First-principles data

TlSrCl3 [Cmcm, #63] / r2SCAN+rVV10 shifted to the HSE06 gap / refractive index n_a at 589 nm: 1.88 / n (E ∥ b, λ = 589 nm): 1.87 / RI at 589 nm (along c): 1.86
ZnSiP [C2/m, #12] / r²SCAN / conduction-band effective mass along b: 0.14 m_0 / electron effective mass at 8° from the c axis: 0.64 m_0 / electron effective mass m* along a direction tilted 8° from the reciprocal axis a*: 0.90 m_0
Cu4SiP8 [I41/a] / r²SCAN / r²SCAN bandgap excluding SOC: 1.42 eV
CmBr2F [R3m] / r2SCAN+rVV10 shifted to the HSE06 gap / RI (long-wavelength limit): 1.93 / high-frequency dielectric constant: 3.72 / real part of the complex refractive index at 589 nm: 1.97 / long-wavelength Δn: 0.015 / Δn(589 nm): 0.017 / Abbe no.: 34